Simulation summary

* zinc-blende BN, point defect O(i), neutral charge state, defect density 1×10²⁰ cm⁻³: HSE06 (partly with r2SCAN force constants) + T-matrix and Boltzmann transport (remark: the same calculation in r2SCAN missed its lab check; from a small supercell, whose images affect the defect strongly) lattice thermal conductivity κL at 200 K 837 W/m-K, lattice thermal conductivity κL at 400 K 373 W/m-K, lattice thermal conductivity κL at 600 K 303 W/m-K
* polar orthorhombic (Pca21) HfO2 with Er on 18.8% of the cation sites and compensating vacancies on 4.69% of the O sites, stress-free, one quasi-random Hf26Er6O61 cell: r2SCAN+rVV10 (remark: the polar phase is strongly distorted; linear only in small fields) average low-frequency dielectric constant at constant strain 25.0, static dielectric constant along the long a axis at fixed strain 20.6, εb at fixed strain (static) 23.5, static dielectric constant along the polar c axis at fixed strain 30.9